compound	space group	case	lab value	method	remark	vacuum work function [eV]
Co	Fm-3m	(112) surface, unreconstructed, vicinal to (111)	Co (fcc, Fm-3m): work function 5 eV	RPBE on rescaled PBEsol geometries	not checked against measurements	4.35
coherently strained 2 ML Zn overlayer on Cu(100)	-	-	-	GGA-PBEsol	the added element's arrangement is assumed	4.51